First-principles data

Compound  Space group  Theory  Calculated Eg^dir [eV]  Mass per unit volume [g/cm³]  ΔE vs. competing phases [meV/atom]
Cu1 Li5 Se3  P3m1, no. 156  r2SCANh  2.62  3.59  9